Calculated properties

orthorhombic ordered GaP0.25As0.75 (Pmm2, No. 25) by PET-MAD-S 1.6 (machine-learned potential) => E_form -0.46 eV atom⁻¹